Computed values

## GeSi₃ (P4̄m2, No. 115), (100) biaxial strain, ε = -1%
Tersoff (force field) results
atomic volume: 20.4 A^3/atom

## TiNa₄P₂O₉ (Cmme, No. 67), uniaxial [001] strain of +1%
PBEsol results
atomic volume: 13.0 A^3/atom